First-principles data

Task: estimate the r2SCAN+rVV10 result for Ba4NS [C2/m].
Answer: layer exfoliation energy 47.4 meV Å⁻², E_exf 247 meV per atom, interlayer binding energy for an energetically more favourable stacking 48.7 meV Å⁻², Fermi-level DOS of the isolated layer 0.86 per eV per atom and monolayer WF 2.92 eV

Q: What does r2SCAN+rVV10 give for NbSe2 (niobium diselenide) [R3m, rhombohedral]?
A: The layer exfoliation energy is 22.3 meV Å⁻², the E_exf is 78 meV per atom, the monolayer ionization potential is 5.60 eV and the E_vac − E_CBM (monolayer) is 5.52 eV.

Q: What does r2SCAN+rVV10 give for Ba2AgAl [R3m]?
A: The layer exfoliation energy is 25.5 meV Å⁻², the E_exf is 125 meV per atom, the Fermi-level DOS of the isolated layer is 0.19 per eV per atom, the monolayer band overlap is 0.27 eV and the monolayer WF is 2.38 eV.

Task: estimate the r2SCAN+rVV10 result for CrSb2S6 [C2/m, monoclinic].
Answer: layer exfoliation energy 18.4 meV Å⁻², E_exf 69 meV per atom, Fermi-level DOS of the isolated layer 0.40 per eV per atom, monolayer WF 5.55 eV and overall nucleus-to-nucleus thickness of the 2D sheet 3.00 Å

Q: What does r2SCAN+rVV10 give for CeOI2 [R3m, rhombohedral]?
A: The layer exfoliation energy is 17.1 meV Å⁻², the E_exf is 57 meV per atom and the monolayer ionization potential is 5.91 eV.

Task: estimate the r2SCAN+rVV10 result for TlSbO3 [R-3, rhombohedral].
Answer: layer exfoliation energy 17.1 meV Å⁻², E_exf 42 meV per atom and monolayer ionization potential 5.97 eV

Task: estimate the r2SCAN+rVV10 result for TaTe2 (tantalum ditelluride) [P6_3/mmc, hexagonal].
Answer: layer exfoliation energy 22.0 meV Å⁻², E_exf 87 meV per atom, interlayer binding energy for an energetically more favourable stacking 22.8 meV Å⁻², Fermi-level DOS of the isolated layer 0.35 per eV per atom and monolayer WF 5.09 eV

Q: What does r2SCAN+rVV10 give for InTeCl (indium telluride chloride) [P2_1/c, monoclinic]?
A: The layer exfoliation energy is 21.3 meV Å⁻², the E_exf is 89 meV per atom and the monolayer ionization potential is 6.46 eV.

Task: estimate the r2SCAN+U+rVV10 result for VBrCl [P3m1, trigonal].
Answer: layer exfoliation energy 13.6 meV Å⁻², E_exf 53 meV per atom, vacuum potential jump across the isolated layer 0.17 eV and overall nucleus-to-nucleus thickness of the 2D sheet 2.90 Å

Task: estimate the r2SCAN+rVV10 result for Sn2SeI2 [R-3m].
Answer: layer exfoliation energy 13.9 meV Å⁻², E_exf 46 meV per atom, monolayer ionization potential 5.39 eV and E_vac − E_CBM (monolayer) 4.21 eV

Task: estimate the r2SCAN+rVV10 result for BiInS2 [P3m1, trigonal].
Answer: layer exfoliation energy 13.4 meV Å⁻², E_exf 46 meV per atom, interlayer binding energy for an energetically more favourable stacking 23.2 meV Å⁻² and vacuum potential jump across the isolated layer 0.90 eV

Q: What does r2SCAN+rVV10 give for SbAsO3 [P21/c]?
A: The layer exfoliation energy is 23.7 meV Å⁻², the E_exf is 58 meV per atom and the monolayer ionization potential is 6.26 eV.